Calculated properties

With DFT-LDA, we obtain for the (10-10) surface of Li2ZrF6 [P-31m] (8.6 Å film) an ionisation energy of 8.90 eV.